Relaxed structures from a DFT study of these cases:
- an O vacancy with added 2 H near the interface of amorphous SiO2 on amorphous InGaZnO4
- an O vacancy near the interface of amorphous SiO2 on amorphous InGaZnO4

They can include metastable forms and reference structures, such as a clean host or a free molecule. Learned potentials proposed many of the starting structures, and made any amorphous part.

A periodic cell (Ga20H2In20O149Si35Zn20, charge +4), relaxed in HSE06:
246
Lattice="11 0 0 0 11 0 0 0 26.3236" pbc="T T T"
Si 9.293 9.937 0.109
O 7.634 9.8 0.184
O 6.841 1.799 0.317
O 1.57 7.53 0.329
Zn 8.923 2.042 0.478
O 4.717 3.494 0.47
Ga 6.32 0.077 0.647
O 9.724 0.377 0.579
In 5.188 5.643 0.635
Zn 0.567 5.821 0.593
O 2.13 10.394 0.72
O 2.122 2.508 0.772
O 6.322 7.329 1.099
O 10.145 8.895 1.2
O 9.034 5.952 1.403
Ga 1.153 8.959 1.558
H 8.922 5.055 1.783
Zn 3.348 3.501 1.903
O 9.058 3.195 2.09
H 9.663 8.903 2.084
In 1.874 0.945 2.184
O 0.772 4.957 2.298
O 6.211 10.803 2.434
O 4.235 5.171 2.516
In 7.538 7.02 2.712
Ga 10.67 3.562 2.854
O 2.03 8.085 2.988
O 0.757 10.307 3.015
O 5.912 2.634 3.212
Zn 5.102 9.294 3.164
O 3.568 10.538 3.199
O 0.45 2.003 3.316
Zn 7.804 2.413 3.304
O 8.63 8.736 3.312
O 3.152 2.243 3.426
Zn 3.489 6.831 3.42
O 7.161 5.092 3.455
Ga 5.51 4.352 3.66
O 5.322 7.525 3.829
Zn 7.572 10.307 3.805
In 4.958 0.978 3.961
Ga 2.179 9.684 4.095
Zn 0.779 5.713 4.154
O 8.532 0.889 4.346
O 10.322 4.377 4.536
In 10.671 0.593 4.628
O 2.485 6.084 4.928
O 5.881 10.284 4.924
O 8.029 6.84 5.117
Ga 2.611 2.099 5.237
In 9.516 8.24 5.174
In 8.406 4.824 5.273
O 1.821 0.43 5.356
O 4.982 4.832 5.416
Zn 6.081 6.783 5.484
O 7.265 3.141 5.644
O 2.876 8.898 5.609
O 10.708 9.776 5.646
O 0.111 6.916 5.827
O 4.38 1.87 5.858
O 1.918 3.566 6.128
Zn 4.84 9.257 6.175
Ga 3.244 4.955 6.294
O 10.255 1.766 6.379
Zn 10.919 3.586 6.407
Ga 1.92 7.47 6.355
In 8.126 1.402 6.498
Ga 5.687 3.504 6.741
O 6.089 7.92 7.08
O 8.234 10.419 7.133
O 9.451 4.839 7.152
In 2.007 10.438 7.264
O 2.986 6.372 7.419
Ga 10.228 6.502 7.508
O 6.173 1.765 7.641
O 9.172 8.025 7.567
Zn 10.126 9.847 7.553
Ga 4.486 1.002 7.729
O 6.601 4.965 7.651
O 4.169 10.185 7.712
O 4.025 3.878 7.795
Ga 7.487 8.906 7.845
O 1.437 8.52 7.893
O 2.69 1.341 7.997
Zn 10.43 1.641 8.503
O 8.56 2.309 8.455
Ga 2.415 3.062 8.47
O 0.347 10.925 8.522
Ga 7.944 4.088 8.634
Zn 5.69 6.62 8.594
O 0.564 3.305 8.696
O 0.43 6.107 8.789
In 2.296 7.078 9.35
Ga 6.707 1.565 9.488
O 4.318 7.739 9.539
O 6.952 9.232 9.561
O 4.947 0.786 9.726
Ga 10.78 4.659 9.743
O 6.609 3.39 9.902
O 8.957 5.037 9.856
In 4.779 9.68 9.913
Zn 4.825 4.126 9.971
O 3.111 3.065 10.226
Zn 0.894 9.82 10.223
O 3.525 5.603 10.546
O 6.294 6.231 10.478
O 7.628 0.806 10.838
O 2.827 10.217 10.829
O 10.256 10.567 10.894
O 1.346 8.062 11.001
In 3.13 1.215 11.136
In 8.336 9.818 11.054
Ga 7.955 5.919 11.241
O 9.761 2.648 11.437
O 0.539 5.044 11.352
Ga 4.759 6.797 11.391
Zn 2.37 4.36 11.538
O 8.974 7.383 11.658
In 7.743 2.665 11.932
Ga 10.577 1.062 11.986
O 1.282 1.751 12.04
O 4.795 8.613 12.04
O 5.68 2.535 12.282
In 0.153 7.006 12.363
O 7.601 4.687 12.556
Zn 10.548 3.96 12.686
In 2.736 9.015 12.834
O 7.605 9.584 12.944
O 4.583 5.803 13.075
O 3.597 1.221 13.159
O 2.227 6.956 13.341
O 9.905 0.142 13.478
Si 5.133 1.629 13.545
O 2.469 4.271 13.461
Zn 8.532 7.952 13.588
Ga 5.78 9.277 13.592
O 5.933 0.221 13.682
O 10.241 5.623 13.67
O 10.423 8.488 13.671
O 1.359 10.248 13.714
In 6.004 4.346 13.939
Si 3.134 5.715 13.912
Zn 7.888 0.246 14.096
In 1.921 2.195 14.094
O 8.231 2.182 14.055
O 10.852 2.753 14.15
Si 10.844 9.97 14.164
O 6.638 7.784 14.378
O 4.094 9.262 14.534
O 5.187 2.659 14.752
Si 9.479 2.641 15.024
Si 9.783 5.568 15.231
O 8.67 6.759 15.42
O 9.123 4.131 15.55
O 3.449 5.725 15.482
O 6.407 5.378 15.576
Si 7.018 6.822 15.648
O 10.41 10.09 15.728
O 2.074 2.092 16.052
Si 4.063 9.735 16.118
O 9.745 1.619 16.235
O 0.062 5.808 16.155
O 5.431 10.576 16.279
O 7.925 10.85 16.378
O 2.774 10.604 16.49
Si 9.541 0.074 16.669
O 4.402 3.777 17.021
Si 3.615 5.164 17.012
O 6.644 7.528 17.035
O 4.189 8.498 17.124
Si 6.54 0.21 17.246
Si 2.475 1.056 17.194
O 6.318 1.801 17.356
O 2.115 5.003 17.606
Si 0.607 5.577 17.652
Si 4.99 2.579 17.91
Si 5.259 7.553 17.885
O 3.809 1.477 18.026
O 4.493 6.144 17.954
O 9.906 10.803 18.196
O 1.282 0.912 18.27
O 0.614 7.034 18.351
O 10.611 4.582 18.457
O 6.546 10.545 18.716
Si 10.916 0.726 19.084
O 10.078 2.097 19.276
O 5.448 3.181 19.345
O 5.753 8.105 19.328
O 2.658 8.16 19.648
Si 10.368 3.608 19.721
Si 1.231 7.401 19.782
Si 5.946 9.619 19.902
O 3.188 3.977 20.366
O 4.441 10.009 20.376
O 0.228 0.037 20.5
O 0.699 3.517 20.616
Si 4.772 3.892 20.604
O 1.463 6.034 20.608
O 0.242 8.391 20.589
O 9.179 4.169 20.695
O 5.262 5.422 20.85
Si 3.389 8.901 20.893
Si 1.844 4.535 21.027
O 6.851 9.722 21.235
Si 0.655 9.755 21.366
O 2.238 9.688 21.715
O 4.076 7.724 21.8
O 5.083 3.037 21.94
Si 5.022 6.447 22.065
Si 8.878 3.995 22.262
O 7.665 2.977 22.517
O 6.484 6.978 22.471
O 1.99 4.541 22.638
O 6.153 0.795 22.736
Si 6.82 10.327 22.749
O 10.895 9.816 22.782
Si 6.205 2.384 22.874
O 8.959 8.009 22.867
O 10.231 3.559 23.048
O 8.513 5.397 23.045
Si 7.879 6.88 23.213
O 8.377 10.55 23.198
O 4.382 5.575 23.321
Si 9.503 9.432 23.438
Si 2.919 5.067 23.808
O 6.094 9.388 23.83
O 5.83 2.77 24.416
O 2.237 6.398 24.482
Si 10.548 3.562 24.619
O 7.614 6.946 24.844
O 0.713 2.494 24.925
O 2.94 3.824 24.892
O 2.837 9.143 24.938
O 9.787 9.318 25.044
O 2.949 0.991 25.135
O 10.776 5.068 25.325
O 9.13 3.246 25.36
Si 2.715 7.595 25.445
Si 2.242 2.448 25.452
In 6.157 8.388 25.564
In 8.634 5.345 25.698
Si 3.199 10.502 25.775
O 4.236 7.196 25.922
Si 6.046 3.074 25.962
O 6.819 4.506 26.204
O 4.768 10.338 26.266

A periodic cell (Ga20H2In20O149Si35Zn20, charge +2), relaxed in HSE06:
246
Lattice="11 0 0 0 11 0 0 0 26.3236" pbc="T T T"
O 6.913 4.535 0.056
Si 9.288 9.973 0.122
O 7.624 9.804 0.232
O 6.836 1.815 0.373
O 1.566 7.582 0.389
O 4.711 3.574 0.453
O 9.711 0.413 0.572
Zn 8.919 2.095 0.608
In 5.086 5.631 0.638
Ga 6.331 0.099 0.709
Zn 0.39 5.885 0.672
O 2.181 10.555 0.748
O 2.183 2.641 0.828
O 9.42 6.41 1.028
H 9.959 7.986 0.968
O 6.251 7.315 1.111
O 10.194 8.939 1.132
Ga 1.328 9.063 1.587
O 8.992 3.277 2.166
Zn 2.751 3.988 2.212
In 1.954 1.1 2.252
O 0.89 4.844 2.295
In 7.851 6.88 2.279
O 6.061 10.735 2.465
O 4.215 5.341 2.577
O 2.753 8.472 2.767
Zn 4.677 9.348 2.782
Ga 10.603 3.597 2.926
O 0.807 10.231 3.018
O 5.952 2.787 3.148
O 0.348 1.97 3.251
O 3.517 10.937 3.324
H 10.888 7.232 3.378
Zn 7.827 2.467 3.458
O 3.036 2.561 3.526
O 8.12 8.466 3.584
Ga 5.489 4.466 3.684
Zn 3.625 6.951 3.699
O 7.02 5.579 3.753
Zn 7.423 10.244 3.844
In 5.057 1.155 4.036
O 8.523 0.811 4.238
Zn 0.653 5.839 4.216
Ga 2.229 9.871 4.163
O 5.118 8.115 4.286
In 10.609 0.599 4.64
O 10.274 4.442 4.582
In 9.901 8.075 4.691
O 2.414 6.095 4.912
Zn 6.766 7.428 5.073
O 6.123 10.782 5.238
Ga 2.568 2.168 5.274
O 1.726 0.515 5.375
O 4.804 4.6 5.396
O 7.274 3.116 5.526
In 8.332 4.889 5.497
O 10.554 9.75 5.582
O 8.524 6.901 5.74
O 2.655 8.979 5.671
O 4.296 1.877 5.905
Zn 4.991 9.293 6.011
O 0.182 6.952 6.099
O 10.113 1.798 6.321
O 1.87 3.567 6.286
Ga 3.194 4.974 6.287
In 7.954 1.245 6.387
Zn 10.862 3.589 6.466
Ga 1.893 7.517 6.526
Ga 5.628 3.485 6.714
O 6.233 7.958 7.013
O 9.466 4.783 7.312
In 2.03 10.451 7.278
O 3.026 6.384 7.429
O 8.236 10.458 7.363
Zn 10.092 9.752 7.497
O 6.149 1.806 7.596
O 6.648 4.889 7.579
Ga 10.09 6.576 7.584
O 4.22 10.138 7.597
Ga 4.514 0.953 7.703
O 4.015 3.89 7.863
Ga 7.551 8.862 7.939
O 2.727 1.288 8.076
O 1.554 8.574 8.129
O 9.238 8.082 8.197
Zn 10.34 1.577 8.404
O 8.487 2.224 8.445
Ga 2.383 3.029 8.438
Zn 5.719 6.616 8.437
O 0.313 10.916 8.418
Ga 7.951 4.023 8.637
O 0.531 3.22 8.72
O 0.424 6.089 8.805
Ga 6.783 1.511 9.428
In 2.311 6.974 9.409
O 4.353 7.654 9.508
O 6.881 9.18 9.626
O 5.005 0.73 9.669
Ga 10.784 4.627 9.708
In 4.767 9.622 9.809
O 6.601 3.333 9.905
Zn 4.803 4.078 9.853
O 8.954 4.916 9.92
Zn 0.896 9.669 10.038
O 3.093 3.014 10.219
O 6.314 6.164 10.408
O 3.518 5.548 10.561
O 2.839 10.152 10.742
O 7.646 0.758 10.842
O 10.297 10.434 10.851
In 8.35 9.751 10.983
In 3.124 1.143 11.056
O 1.385 8.007 11.074
Ga 7.946 5.856 11.226
O 0.545 4.97 11.344
Ga 4.795 6.738 11.329
O 9.77 2.547 11.446
Zn 2.376 4.284 11.534
O 8.985 7.292 11.681
Ga 10.591 0.946 11.909
In 7.747 2.643 11.877
O 1.285 1.649 12.024
O 4.768 8.524 12.036
O 5.709 2.506 12.328
In 0.139 6.922 12.358
O 7.59 4.641 12.563
Zn 10.574 3.861 12.656
In 2.707 8.925 12.758
O 7.593 9.513 12.88
O 3.609 1.152 13.096
O 4.585 5.74 13.062
O 9.924 0.059 13.437
O 2.209 6.874 13.37
Si 5.128 1.56 13.54
O 2.487 4.188 13.459
Ga 5.764 9.213 13.546
Zn 8.523 7.901 13.56
O 5.934 0.154 13.671
O 10.249 5.523 13.665
O 10.419 8.405 13.691
O 1.374 10.159 13.731
Zn 7.906 0.196 13.934
In 5.973 4.256 13.907
Si 3.139 5.643 13.896
O 8.242 2.115 14.036
In 1.929 2.098 14.051
O 10.871 2.696 14.164
Si 10.85 9.893 14.151
O 6.646 7.758 14.392
O 4.085 9.225 14.51
O 5.139 2.573 14.767
Si 9.484 2.572 15.005
Si 9.772 5.484 15.211
O 8.663 6.674 15.408
O 6.381 5.318 15.538
O 3.448 5.656 15.476
O 9.112 4.052 15.552
Si 7.013 6.752 15.626
O 10.395 10.037 15.713
O 2.092 2.02 16.02
Si 4.062 9.692 16.085
O 9.743 1.562 16.231
O 0.045 5.73 16.15
O 5.406 10.568 16.275
O 7.913 10.796 16.401
O 2.766 10.534 16.508
Si 9.525 0.019 16.651
Si 3.611 5.123 17.007
O 6.66 7.433 17.039
O 4.401 3.74 17.055
O 4.215 8.45 17.087
Si 6.531 0.184 17.228
Si 2.476 1 17.176
O 6.316 1.776 17.372
O 2.111 4.967 17.613
Si 0.597 5.523 17.641
Si 4.98 2.532 17.928
Si 5.267 7.507 17.866
O 3.8 1.429 18.027
O 4.477 6.112 17.956
O 9.909 10.759 18.182
O 1.28 0.884 18.26
O 0.579 6.989 18.328
O 10.618 4.532 18.473
O 6.527 10.526 18.706
Si 10.912 0.685 19.064
O 10.081 2.057 19.292
O 5.739 8.088 19.31
O 5.419 3.114 19.384
O 2.618 8.139 19.605
Si 10.376 3.566 19.74
Si 1.205 7.361 19.752
Si 5.9 9.611 19.874
O 4.38 10.003 20.302
O 3.18 3.911 20.445
O 0.216 10.985 20.48
O 0.7 3.48 20.646
Si 4.769 3.852 20.643
O 1.469 5.995 20.566
O 0.215 8.337 20.577
O 9.198 4.141 20.718
O 5.236 5.397 20.831
Si 3.357 8.882 20.842
Si 1.833 4.513 21.057
O 6.758 9.749 21.231
Si 0.626 9.704 21.352
O 4.082 7.726 21.738
O 2.211 9.642 21.695
O 5.12 3.05 22
Si 5.011 6.444 22.032
Si 8.906 3.962 22.291
O 6.486 6.949 22.42
O 7.705 2.923 22.511
O 1.943 4.608 22.665
O 6.12 0.807 22.839
O 10.868 9.77 22.765
Si 6.784 10.335 22.752
Si 6.239 2.4 22.945
O 8.924 7.985 22.872
O 10.248 3.519 23.08
O 8.511 5.368 23.056
O 8.361 10.553 23.104
Si 7.85 6.848 23.218
O 4.345 5.625 23.3
Si 9.458 9.424 23.414
Si 2.876 5.167 23.824
O 6.104 9.361 23.828
O 5.954 2.875 24.473
O 2.209 6.527 24.452
Si 10.606 3.535 24.652
O 7.551 6.899 24.834
O 0.8 2.495 24.942
O 2.937 3.953 24.922
O 2.808 9.235 24.994
O 9.694 9.362 25.015
O 3.059 1.11 25.184
O 10.848 5.047 25.294
O 9.196 3.216 25.412
Si 2.316 2.556 25.528
Si 2.688 7.672 25.478
In 6.148 8.388 25.58
In 8.693 5.32 25.69
Si 3.233 10.602 25.801
O 4.209 7.243 25.915
Si 6.083 3.139 26.051
O 4.791 10.342 26.286

A periodic cell (Ga20H2In20O149Si35Zn20, charge +2), relaxed in HSE06:
246
Lattice="11 0 0 0 11 0 0 0 26.3236" pbc="T T T"
O 6.837 4.534 0.017
Si 9.273 9.997 0.078
O 7.608 9.817 0.182
O 6.772 1.829 0.375
O 1.536 7.593 0.386
O 9.654 0.467 0.459
O 4.649 3.589 0.484
Zn 8.852 2.13 0.58
Ga 6.316 0.098 0.692
In 5.084 5.655 0.657
Zn 0.29 5.955 0.676
O 2.152 10.551 0.743
O 2.139 2.612 0.8
O 9.358 6.155 1.13
O 6.242 7.349 1.141
O 10.159 9.031 1.169
Ga 1.314 9.057 1.578
H 9.684 9.027 2.034
Zn 2.765 3.965 2.136
In 1.952 1.094 2.243
O 8.982 3.231 2.179
O 0.902 4.835 2.268
In 7.878 6.915 2.288
O 6.082 10.706 2.453
O 4.201 5.335 2.581
O 2.772 8.47 2.745
Zn 4.683 9.325 2.722
Ga 10.608 3.591 2.881
O 0.802 10.199 3.036
O 0.348 1.96 3.245
O 5.959 2.762 3.164
O 8.494 8.661 3.251
O 3.523 10.926 3.296
H 0.015 7.278 3.388
Zn 7.834 2.442 3.477
O 3.041 2.562 3.498
Ga 5.473 4.441 3.667
O 6.981 5.582 3.732
Zn 3.612 6.94 3.675
Zn 7.456 10.197 3.836
In 5.075 1.111 4.021
Zn 0.693 5.831 4.123
Ga 2.25 9.861 4.151
O 8.528 0.797 4.28
O 5.126 8.094 4.26
O 10.304 4.448 4.55
In 10.627 0.602 4.651
In 9.957 8.094 4.697
O 2.411 6.111 4.925
Zn 6.598 7.255 5.149
Ga 2.588 2.169 5.248
O 6.132 10.718 5.204
O 1.752 0.513 5.362
O 4.819 4.619 5.394
In 8.383 4.915 5.423
O 7.307 3.147 5.535
O 8.443 6.96 5.534
O 10.596 9.763 5.617
O 2.676 8.97 5.662
O 4.318 1.869 5.88
Zn 4.977 9.288 5.994
O 0.165 6.949 6.116
O 10.145 1.816 6.325
O 1.887 3.562 6.276
Ga 3.203 4.971 6.288
In 7.991 1.266 6.399
Zn 10.877 3.614 6.441
Ga 1.896 7.504 6.507
Ga 5.655 3.499 6.703
O 6.204 7.931 7.029
O 9.461 4.826 7.27
In 2.029 10.447 7.265
O 3.021 6.375 7.434
O 8.236 10.46 7.363
Zn 10.092 9.751 7.515
O 6.164 1.808 7.578
O 6.642 4.909 7.592
Ga 10.144 6.569 7.638
O 4.228 10.14 7.589
Ga 4.521 0.959 7.682
O 4.029 3.881 7.853
Ga 7.538 8.861 7.915
O 2.734 1.286 8.059
O 9.22 8.06 8.148
O 1.553 8.566 8.116
Zn 10.363 1.586 8.398
O 8.505 2.241 8.434
Ga 2.393 3.026 8.426
O 0.322 10.916 8.425
Zn 5.724 6.606 8.473
Ga 7.96 4.04 8.619
O 0.54 3.226 8.713
O 0.446 6.073 8.85
Ga 6.788 1.519 9.414
In 2.327 6.983 9.412
O 4.358 7.66 9.52
O 6.885 9.178 9.61
O 5.013 0.739 9.654
Ga 10.797 4.6 9.741
Zn 4.81 4.072 9.845
In 4.772 9.631 9.794
O 6.613 3.339 9.895
O 8.968 4.926 9.903
Zn 0.91 9.679 10.046
O 3.096 3.015 10.211
O 6.325 6.173 10.425
O 3.536 5.546 10.562
O 2.85 10.157 10.734
O 7.657 0.763 10.824
O 10.3 10.435 10.849
In 8.35 9.756 10.973
In 3.134 1.147 11.053
O 1.395 8.013 11.078
Ga 7.961 5.855 11.226
Ga 4.802 6.739 11.345
O 9.783 2.556 11.438
O 0.56 4.962 11.366
Zn 2.396 4.285 11.538
O 8.999 7.291 11.677
Ga 10.597 0.948 11.904
In 7.755 2.642 11.867
O 1.293 1.645 12.022
O 4.771 8.525 12.045
O 5.718 2.5 12.319
In 0.15 6.923 12.363
O 7.603 4.637 12.558
Zn 10.578 3.861 12.672
In 2.715 8.925 12.766
O 7.597 9.513 12.87
O 3.618 1.152 13.093
O 4.593 5.739 13.071
O 9.929 0.061 13.432
O 2.216 6.87 13.372
Si 5.138 1.56 13.537
O 2.498 4.184 13.463
Zn 8.529 7.905 13.555
Ga 5.768 9.214 13.55
O 5.941 0.153 13.674
O 10.245 5.528 13.665
O 10.425 8.407 13.69
O 1.378 10.16 13.732
Zn 7.913 0.195 13.93
In 5.988 4.256 13.908
Si 3.146 5.64 13.904
In 1.936 2.093 14.049
O 8.248 2.115 14.027
O 10.876 2.691 14.168
Si 10.853 9.895 14.15
O 6.66 7.767 14.397
O 4.09 9.224 14.516
O 5.153 2.574 14.762
Si 9.485 2.57 15.004
Si 9.774 5.483 15.213
O 8.669 6.676 15.417
O 9.111 4.051 15.546
O 6.386 5.324 15.536
O 3.449 5.657 15.484
Si 7.02 6.756 15.632
O 10.391 10.039 15.71
O 2.102 2.017 16.015
O 0.053 5.72 16.144
Si 4.065 9.689 16.092
O 9.738 1.56 16.23
O 5.405 10.569 16.282
O 7.911 10.793 16.41
O 2.765 10.53 16.51
Si 9.522 0.017 16.654
Si 3.61 5.121 17.014
O 6.661 7.432 17.045
O 4.4 3.737 17.054
O 4.218 8.447 17.093
Si 6.53 0.181 17.239
Si 2.478 0.998 17.175
O 6.316 1.774 17.382
O 2.109 4.965 17.619
Si 0.595 5.524 17.641
Si 4.977 2.531 17.933
Si 5.269 7.504 17.874
O 3.799 1.425 18.028
O 4.479 6.109 17.962
O 9.912 10.757 18.182
O 1.278 0.889 18.252
O 0.578 6.999 18.31
O 10.605 4.545 18.473
O 6.522 10.523 18.716
Si 10.911 0.693 19.059
O 10.076 2.062 19.273
O 5.741 8.084 19.319
O 5.405 3.117 19.388
O 2.611 8.144 19.601
Si 10.356 3.571 19.735
Si 1.192 7.374 19.738
Si 5.901 9.606 19.888
O 4.381 9.993 20.319
O 3.159 3.936 20.427
O 0.219 0.005 20.478
O 0.678 3.492 20.643
Si 4.745 3.852 20.645
O 1.439 6.008 20.556
O 0.201 8.357 20.552
O 9.159 4.122 20.702
Si 3.346 8.877 20.847
O 5.235 5.387 20.85
Si 1.811 4.528 21.049
O 6.764 9.747 21.243
Si 0.616 9.714 21.342
O 4.056 7.711 21.74
O 2.198 9.639 21.694
O 5.066 3.028 21.996
Si 4.995 6.438 22.046
Si 8.865 3.96 22.278
O 6.461 6.965 22.436
O 7.65 2.941 22.521
O 1.925 4.623 22.654
O 10.847 9.777 22.748
O 6.107 0.801 22.836
Si 6.768 10.328 22.767
Si 6.191 2.395 22.948
O 8.912 7.981 22.874
O 8.482 5.372 23.028
O 10.212 3.518 23.058
Si 7.835 6.847 23.22
O 8.339 10.534 23.158
O 4.331 5.617 23.312
Si 9.455 9.412 23.424
Si 2.858 5.155 23.826
O 6.058 9.362 23.831
O 5.865 2.853 24.474
O 2.199 6.513 24.467
Si 10.567 3.55 24.632
O 7.541 6.897 24.838
O 0.753 2.495 24.914
O 2.912 3.924 24.9
O 2.788 9.226 24.991
O 9.738 9.329 25.02
O 3.016 1.092 25.158
O 10.816 5.053 25.276
O 9.146 3.227 25.376
Si 2.265 2.537 25.498
Si 2.67 7.667 25.484
In 6.14 8.384 25.579
In 8.651 5.301 25.707
Si 3.205 10.596 25.793
O 4.193 7.251 25.933
Si 6 3.139 26.048
O 4.759 10.348 26.298

A periodic cell (Ga20H2In20O149Si35Zn20, charge +1, net moment 1 μB), relaxed in HSE06:
246
Lattice="11 0 0 0 11 0 0 0 26.3236" pbc="T T T"
O 6.91 4.548 0.015
Si 9.303 9.995 0.118
O 7.64 9.84 0.227
O 6.846 1.835 0.371
O 1.579 7.599 0.374
O 9.742 0.437 0.545
O 4.713 3.584 0.457
Zn 8.927 2.11 0.608
Ga 6.336 0.119 0.717
In 5.104 5.654 0.668
Zn 0.41 5.898 0.656
O 2.186 10.564 0.743
O 2.173 2.646 0.818
O 9.472 6.447 1.003
H 9.968 8 0.959
O 6.259 7.356 1.121
O 10.208 8.958 1.121
Ga 1.323 9.072 1.583
O 8.997 3.304 2.156
Zn 2.759 3.998 2.2
In 1.957 1.107 2.253
O 0.9 4.859 2.289
In 7.869 6.872 2.293
O 6.067 10.751 2.472
O 4.206 5.353 2.593
O 2.739 8.476 2.77
Zn 4.691 9.343 2.77
Ga 10.611 3.616 2.922
O 0.809 10.251 3.015
O 0.351 1.987 3.249
O 5.952 2.804 3.158
O 3.526 10.936 3.327
Zn 7.826 2.481 3.442
H 10.96 7.29 3.405
O 3.04 2.566 3.518
O 8.114 8.468 3.635
Ga 5.481 4.481 3.707
Zn 3.634 6.966 3.712
O 6.998 5.607 3.832
Zn 7.436 10.253 3.843
In 5.062 1.164 4.04
O 8.532 0.83 4.213
Zn 0.669 5.864 4.194
Ga 2.233 9.868 4.154
O 5.111 8.15 4.311
In 10.608 0.609 4.635
O 10.298 4.458 4.585
In 9.905 8.081 4.704
O 2.417 6.113 4.929
Zn 6.782 7.42 5.078
Ga 2.562 2.176 5.262
O 6.164 10.825 5.262
O 1.717 0.529 5.373
O 4.776 4.579 5.416
In 8.345 4.891 5.478
O 7.26 3.119 5.558
O 10.544 9.767 5.596
O 2.623 8.993 5.682
O 8.563 6.906 5.816
O 4.276 1.859 5.914
Zn 5.019 9.311 6.009
O 0.186 6.964 6.113
O 10.092 1.801 6.32
O 1.863 3.561 6.299
Ga 3.177 4.974 6.297
In 7.918 1.224 6.363
Zn 10.852 3.59 6.453
Ga 1.891 7.522 6.537
Ga 5.628 3.49 6.726
O 6.233 7.954 7.017
O 9.448 4.769 7.327
In 2.014 10.46 7.264
O 3.014 6.379 7.446
O 8.218 10.474 7.407
Zn 10.072 9.766 7.502
O 6.131 1.809 7.612
O 6.617 4.892 7.625
Ga 10.044 6.589 7.557
O 4.222 10.137 7.592
Ga 4.5 0.955 7.701
O 4.002 3.881 7.882
Ga 7.548 8.855 7.943
O 2.719 1.271 8.117
O 9.238 8.1 8.241
O 1.571 8.588 8.157
Zn 10.324 1.583 8.385
Ga 2.372 3.021 8.444
Zn 5.712 6.606 8.434
O 0.303 10.924 8.419
O 8.473 2.215 8.458
Ga 7.948 4.017 8.635
O 0.524 3.22 8.728
O 0.393 6.11 8.8
Ga 6.788 1.496 9.423
In 2.299 6.959 9.413
O 4.349 7.639 9.514
O 6.863 9.16 9.63
O 5.001 0.718 9.684
Ga 10.774 4.64 9.689
Zn 4.8 4.068 9.84
In 4.754 9.613 9.781
O 6.599 3.318 9.926
O 8.944 4.891 9.94
Zn 0.895 9.645 10.007
O 3.088 3.007 10.231
O 6.311 6.156 10.426
O 3.51 5.541 10.57
O 2.837 10.132 10.751
O 7.642 0.741 10.851
O 10.3 10.398 10.857
In 3.129 1.127 11.039
In 8.348 9.732 10.956
O 1.381 7.994 11.083
Ga 7.941 5.843 11.233
O 0.538 4.961 11.336
Ga 4.789 6.729 11.328
O 9.768 2.519 11.454
Zn 2.369 4.274 11.533
O 8.987 7.275 11.687
Ga 10.592 0.917 11.896
In 7.743 2.646 11.853
O 1.285 1.619 12.022
O 4.76 8.505 12.049
O 5.716 2.502 12.35
In 0.133 6.907 12.354
Zn 10.574 3.841 12.644
O 7.594 4.632 12.578
In 2.7 8.914 12.742
O 7.586 9.497 12.86
O 3.611 1.139 13.09
O 4.581 5.723 13.07
O 9.93 0.042 13.439
O 2.204 6.862 13.376
Si 5.125 1.546 13.548
O 2.479 4.175 13.462
Ga 5.761 9.2 13.539
Zn 8.52 7.896 13.551
O 5.934 0.14 13.675
O 10.251 5.502 13.663
O 10.416 8.386 13.701
O 1.376 10.136 13.747
Zn 7.911 0.194 13.868
In 5.967 4.235 13.903
Si 3.134 5.631 13.896
In 1.928 2.08 14.038
O 8.243 2.103 14.033
O 10.874 2.687 14.166
Si 10.849 9.874 14.156
O 6.654 7.755 14.398
O 4.087 9.217 14.514
O 5.128 2.553 14.78
Si 9.485 2.555 15
Si 9.773 5.464 15.206
O 8.664 6.652 15.41
O 6.374 5.307 15.533
O 3.44 5.647 15.48
O 9.115 4.034 15.557
Si 7.016 6.736 15.623
O 10.391 10.021 15.718
O 2.099 2.005 16.009
O 0.047 5.717 16.145
Si 4.067 9.685 16.083
O 9.745 1.547 16.229
O 5.402 10.57 16.283
O 7.913 10.782 16.424
O 2.768 10.52 16.516
Si 9.523 0.005 16.653
Si 3.609 5.119 17.008
O 6.667 7.412 17.041
O 4.399 3.735 17.059
O 4.226 8.443 17.087
Si 6.532 0.18 17.233
Si 2.481 0.992 17.17
O 6.319 1.774 17.379
O 2.111 4.965 17.619
Si 0.595 5.518 17.636
Si 4.979 2.527 17.929
Si 5.274 7.497 17.864
O 3.801 1.423 18.025
O 4.477 6.106 17.958
O 9.918 10.75 18.184
O 1.285 0.884 18.255
O 0.573 6.988 18.317
O 10.617 4.529 18.471
O 6.52 10.527 18.712
Si 10.919 0.683 19.059
O 10.087 2.053 19.284
O 5.746 8.081 19.308
O 5.413 3.109 19.386
O 2.613 8.131 19.598
Si 10.378 3.561 19.737
Si 1.194 7.363 19.742
Si 5.9 9.603 19.875
O 4.378 9.99 20.299
O 3.179 3.94 20.435
O 0.23 10.992 20.477
O 0.705 3.479 20.64
Si 4.768 3.855 20.643
O 1.444 5.998 20.562
O 0.208 8.347 20.56
O 9.194 4.129 20.705
O 5.259 5.392 20.833
Si 3.356 8.869 20.837
Si 1.829 4.522 21.057
O 6.76 9.742 21.229
Si 0.628 9.706 21.348
O 4.08 7.711 21.726
O 2.212 9.63 21.689
O 5.098 3.043 21.998
Si 5.02 6.438 22.035
Si 8.898 3.967 22.282
O 6.486 6.958 22.424
O 7.683 2.944 22.503
O 1.94 4.619 22.661
Si 6.792 10.34 22.747
O 6.123 0.81 22.812
O 10.872 9.774 22.758
Si 6.225 2.402 22.943
O 8.924 8.001 22.855
O 8.521 5.386 23.017
O 10.237 3.511 23.065
O 8.371 10.569 23.084
Si 7.859 6.856 23.215
O 4.346 5.615 23.29
Si 9.459 9.435 23.409
Si 2.875 5.175 23.825
O 6.123 9.37 23.828
O 2.219 6.547 24.433
O 5.932 2.856 24.471
Si 10.608 3.542 24.638
O 7.575 6.908 24.827
O 0.801 2.495 24.916
O 2.933 3.959 24.915
O 2.822 9.25 24.983
O 9.694 9.376 25.006
O 3.056 1.119 25.171
O 10.871 5.049 25.266
O 9.203 3.229 25.405
Si 2.31 2.561 25.52
Si 2.703 7.686 25.47
In 6.164 8.4 25.589
In 8.712 5.336 25.715
Si 3.239 10.616 25.799
O 4.22 7.249 25.898
Si 6.078 3.151 26.046
O 4.799 10.372 26.28
